DFT results

We ran rev-vdW-DF2 on WO2 on Si-terminated tetragonal WSi2(112) with 12.9 preadsorbed O atoms per nm² (slab area 1.24 × 10⁻¹⁴ cm² per cell) (remark: the surface itself rearranges; the layer rearranges into a higher form than its reference, and a lower one may exist; may include a further rebuilding of the surface) and found that its shortest bond from adsorbate W to surface Si is 2.43 Å, its shortest bond from adsorbate W to surface W is 3.25 Å, its shortest bond from adsorbate O to surface Si is 1.68 Å and its longest W-O bond length within the adsorbate is 1.89 Å.